First-principles data

Crystal, System, Theory, Remark, Result
reaction Cl2* → 2 Cl* on Si-terminated NiSi2(111), -, rev-vdW-DF2, "this method missed its lab check; no saddle, as the path falls straight to the products; a reactant or product has no intact minimum", "highest energy on the proposed pathway, relative to the vapor-phase reactant -0.28 eV"
surface reaction Si2H6_ad → SiH3SiH2_ad + H_ad on Si-terminated TaSi2(10-12) in the presence of 9.2 coadsorbed Cl per nm², 1.53 nm² cell, rev-vdW-DF2, "this method missed its lab check on clean surfaces' barriers; the layer has a lower arrangement that the search missed; the surface itself rearranges; counts from the reactant's rearranged layer; the top may be too high, as its layer is in a higher form than the reactant's; may include a further rebuilding of the surface; the layer is metastable; no saddle was found on the path", "highest energy on the proposed pathway, relative to the vapor-phase reactant 1.27 eV"
step HCOOH* → COOH* + H* on TMM-precovered Ru(0001) (2.9 TMM/nm²), "1.02 nm² cell, tmm: trimethylenemethane", rev-vdW-DF2, "this method missed its lab check on clean surfaces' barriers; the barrier may be far too high, as the top wasn't joined to the reactant; any barrier to entering the layer is left out; no saddle, as the path falls straight to the products", "highest energy on the proposed pathway, relative to the vapor-phase reactant -0.01 eV"
formation of Al(CH3)2* and Cl* from Al(CH3)2Cl* on the Al/Ni-terminated NiAl(110) slab with PF3 preadsorbed at a surface density of 3.2 nm⁻², 0.94 nm² cell, rev-vdW-DF2, this method missed its lab check on clean surfaces' barriers; no saddle was found on the path, "highest energy on the proposed pathway, relative to the vapor-phase reactant -0.69 eV; peak energy shift ΔE_peak vs. the clean surface (proposed path, gas-referenced energies) 0.26 eV"